Calculated properties

m-hafnium(IV) oxide, Ag_Hf center, net spin moment: 0 μB for charge -1, 1 μB for charge -2; HSE06 hybrid DFT; mass-weighted atomic displacement between the relaxed -1 and -2 charge states: 3.26 amu^½ Å; maximum atomic displacement between charge states -1 and -2: 0.25 Å